Within hybrid DFT (HSE06), a neutral aluminum vacancy (V(Al)) (site 2 of 2) in Lu3AlO6 (R-3) (40-atom supercell, referenced to the pure elements) (remark: doubtful: it includes the strain energy of another functional's geometry) is found to have a formation energy of 14.74 eV.
Neutral interstitial helium (He(i)) in NaLuRuH6 (F-43m) (36-atom supercell, referenced to the pure elements) was studied in DFT (PBEsol), where its formation energy equals 1.24 eV.
The (110) face of Zr3Fe (P4/mmm) (4.5 Å slab) was studied in DFT-LDA, where its work function equals 4.08 eV.
The (11-20) surface of BaAgZn2 (R3m) (9.0 Å film) was studied in DFT (PBEsol), where its work function equals 3.17 eV.
Within hybrid DFT (HSE06), KHoS2 (R-3m) (remark: not the ground state; doubtful: the run may have ended in a false, metastable or unconverged electronic or spin state) is found to have a calculated band gap of 1.06 eV.
Within r²SCAN+rVV10, neutral interstitial hydrogen (H(i)) in MnPd14Ga (P4/mmm) (32-atom supercell, referenced to the pure elements) (remark: doubtful: it includes the strain energy of another functional's geometry) is found to have a formation energy of -0.17 eV.
Within hybrid DFT (HSE06), hafnium-site lanthanum (La(Hf)) in Co2HfSi2 (I4/mmm) (site fraction 1/5) is found to have a substitution energy of 0.89 eV.
Within DFT (r2SCAN), the (11-20) surface of Sc2AsSb (R-3m) (5.9 Å film) is found to have a surface energy of 1.33 J/m².
Within DFT (r2SCAN), Ba2La2CuAgO8 (Amm2) is found to have a calculated band gap of 0.00 eV.
Within DFT-LDA, the (100) face of Rb2AgCl7 (C2/m) (10.0 Å slab) (remark: doubtful: it includes the strain energy of another functional's geometry) is found to have a surface energy of 0.19 J/m².
Within hybrid DFT (HSE06), Cs2PtF6 (P-3m1) is found to have a calculated band gap of 4.98 eV.
Within mBJ, HgZn5S3Se3 (Pmm2) is found to have a calculated widest gap near the Fermi level of 2.021 eV and a calculated gap between filled and empty levels of 2.021 eV.
Within r²SCAN+D3(BJ), P substituting for S (site 4 of 7) in Hf3ZrS7Te (P3m1) (1 in 28) is found to have a density of states within about 0.4 eV of the Fermi level of 0.158 states/eV per atom.
Within HISS, the (100) surface of BaRuIrGe2 (I-4m2) (4.3 Å film) is found to have a work function of 4.15 eV.
Within DFT (r2SCAN), Zr4V8W4C7N (Fmm2) is found to have a mean distance from C to its 6 nearest neighbours of 2.197 Å.
Within r²SCAN+SOC, a neutral W vacancy (16-fold site) in V9W4 (R-3m) (52-atom cell) is found to have a density of states within about 0.4 eV of the Fermi level of 0.907 states/eV per atom.
Ni3CuAl6 (P3m1) was studied in DFT (r2SCAN), where its lattice constant a equals 4.031 Å and its lattice constant c equals 9.769 Å.
The (10-10) face of La4AuAg2Ga (R-3m) (7.6 Å slab) was studied in DFT (PBEsol), where its density of states within about 0.2 eV of the Fermi level equals 1.073 states/eV per atom.
The (100) face of CaNi2P4 (Fddd) (6.4 Å slab) was studied in DFT-LDA (remark: doubtful: it includes the strain energy of another functional's geometry), where its surface energy equals 1.10 J/m².
A neutral Al interstitial in La2Pt4AlSi3 (C222) (30-atom cell) was studied in DFT (PBEsol), where its density of states within about 0.4 eV of the Fermi level equals 0.433 states/eV per atom.
The (11-20) face of RuIr (P-6m2) (4.1 Å slab) was studied in r²SCAN+SOC, where its work function equals 4.77 eV.
MgPdGa (Pnma) was studied in PET-MAD-S 1.6 (machine-learned potential), where its formation energy equals -0.60 eV per atom.
Mercury-site antimony (Sb(Hg)) in Mg2CdHgSe4 (P1) (site fraction 1/4) was studied in DFT-LDA (remark: doubtful: the moment doesn't fit the electron count, so bands are partly filled on this k-mesh), where its net spin moment of the cell equals 0.856 μB and its largest spin moment on one atom equals 0.230 μB.
Nitrogen-site oxygen (O(N)) (next to 2 In and 4 Sc) in YSc2In3N6 (Pmmm) (site fraction 1/12) was studied in SevenNet-l3i5 (machine-learned potential), where its substitution energy equals -2.77 eV.